DFT results

formula, symmetry, case, functional, result
MoRuSe2Te2, P2/m, at 1 GPa, PBE, largest Te–ligand distance in the first coordination shell 2.884 angstrom; volume change -0.989 %
Ru2CTe, Pmn21, -0.8% biaxial strain in the (001) plane, PBE, largest Te–ligand distance in the first coordination shell 3.052 angstrom; εzz (z normal to the (001) plane) 1.068 %